First-principles data

1. C3H2O4²⁻ coordination to aqueous [Co(C3H2O4)(H2O)4]⁺ forming [Co(C3H2O4)2(H2O)2]⁻ with loss of 2 H2O, ligand, in any protonation state: malonate: PBE0-D3(BJ)/SMD//B3LYP-D4 with no outer waters (remark: the same calculation in ωB97M-V/SMD missed its lab check; the method's mean absolute error on like measurements is 10.0 log units) base-10 logarithm of the binding constant K at 25 °C 21.9
2. the aqueous equilibrium [Cu(NH2OH)2(H2O)]⁺ + NH2OH ⇌ [Cu(NH2OH)3]⁺ + H2O, ligand, in any protonation state: hydroxylamine: r²SCAN-D4/SMD//B3LYP-D4 with no outer waters (remark: the same calculation in ωB97M-V/SMD missed its lab check; the method's mean absolute error on like measurements is 10.1 log units) base-10 logarithm of the binding constant K at 25 °C 1.1
3. displacement of 2 H2O from aqueous [Pb(C3H2O4)(H2O)3] by C3H2O4²⁻ to form [Pb(C3H2O4)2(H2O)]²⁻, ligand, in any protonation state: malonate: r²SCAN-D4/SMD//B3LYP-D4 with 12 explicit outer waters (remark: the same calculation in ωB97M-V/SMD missed its lab check; the method's mean absolute error on like measurements is 2.9 log units) base-10 logarithm of the binding constant K at 25 °C -1.1
4. formation of [Sn(C2H8NO)2(OH)2]²⁺ from [Sn(C2H8NO)(OH)(H2O)3]²⁺ and C2H7NO with release of 2 H2O in aqueous solution, ligand, in any protonation state: ethanolamine: r²SCAN-D4/SMD//B3LYP-D4 with no outer waters (remark: the same calculation in ωB97M-V/SMD missed its lab check; the method's mean absolute error on like measurements is 10.1 log units) base-10 logarithm of the binding constant K at 25 °C 7.7
5. the aqueous equilibrium [Pb(C3H4N2)(H2O)3]²⁺ + C3H4N2 ⇌ [Pb(C3H4N2)2(H2O)2]²⁺ + H2O, ligand, in any protonation state: imidazole: ωB97M-V/SMD//B3LYP-D4 with 12 explicit outer waters (remark: this method missed its lab check; the method's mean absolute error on like measurements is 2.5 log units) base-10 logarithm of the binding constant K at 25 °C 0.5, standard reaction Gibbs energy at 25 °C -2.6 kJ/mol
6. C3H2O4²⁻ coordination to aqueous [Sc(C3H2O4)(H2O)4]⁺ forming [Sc(C3H2O4)2(H2O)2]⁻ with loss of 2 H2O, ligand, in any protonation state: malonate: PBE0-D3(BJ)/SMD//B3LYP-D4 with 12 explicit outer waters (remark: the same calculation in ωB97M-V/SMD missed its lab check; the method's mean absolute error on like measurements is 3.3 log units) base-10 logarithm of the binding constant K at 25 °C 5.3
7. C2H4NO2⁻ binding to [Rh(H2O)6]³⁺ in water to give [Rh(C2H4NO2)(H2O)4]²⁺ with release of 2 H2O, ligand, in any protonation state: glycinate: ωB97M-V/C-PCM//B3LYP-D4 with no outer waters (remark: the same calculation in ωB97M-V/SMD missed its lab check) base-10 logarithm of the binding constant K at 25 °C 41.7
8. the aqueous equilibrium [Ce(H2O)8]³⁺ + H2PO2⁻ ⇌ [Ce(H2PO2)(H2O)7]²⁺ + H2O, ligand, in any protonation state: hypophosphite: LC-ωPBE-D3(BJ)/SMD//B3LYP-D4 with no outer waters (remark: the same calculation in ωB97M-V/SMD missed its lab check; the method's mean absolute error on like measurements is 10.4 log units) base-10 logarithm of the binding constant K at 25 °C 7.2
9. the aqueous equilibrium [Ag(C2H3O2)(H2O)2] + C2H3O2⁻ ⇌ [Ag(C2H3O2)2]⁻ + 2 H2O, ligand, in any protonation state: acetate: ωB97M-V/SMD//B3LYP-D4 with no outer waters (remark: this method missed its lab check; the method's mean absolute error on like measurements is 9.3 log units) base-10 logarithm of the binding constant K at 25 °C 5.1, standard reaction Gibbs energy at 25 °C -29.3 kJ/mol
10. solution-phase equilibrium CH2N5⁻ + [Au(CH3N5)(OH)(H2O)2]²⁺ ⇌ [Au(CH3N5)2(OH)2]⁺ + H2O (solvent: water), ligand, in any protonation state: 5-aminotetrazolate: DLPNO-CCSD(T)/CBS//B3LYP-D4 plus ωB97M-V/SMD solvation with no outer waters (remark: the same calculation in ωB97M-V/SMD missed its lab check; the method's mean absolute error on like measurements is 9.5 log units) base-10 logarithm of the binding constant K at 25 °C 24.8
11. reaction [Ir(H2O)6]³⁺ + C2H8N2 ⇌ [Ir(C2H8N2)(H2O)4]³⁺ + 2 H2O in aqueous solution, ligand, in any protonation state: ethylenediamine: ωB97M-V/SMD//B3LYP-D4 with 12 explicit outer waters (remark: this method missed its lab check; the method's mean absolute error on like measurements is 2.5 log units; a structure keeps a stray imaginary mode) base-10 logarithm of the binding constant K at 25 °C 27.5, standard reaction Gibbs energy at 25 °C -157.0 kJ/mol
12. aqueous complexation of [Rh(H2O)6]³⁺ with the dianion C2O4²⁻ yielding [Rh(C2O4)(H2O)4]⁺ plus 2 H2O, ligand, in any protonation state: oxalate: LC-ωPBE-D3(BJ)/SMD//B3LYP-D4 with no outer waters (remark: the same calculation in ωB97M-V/SMD missed its lab check; the method's mean absolute error on like measurements is 10.4 log units) base-10 logarithm of the binding constant K at 25 °C 28.2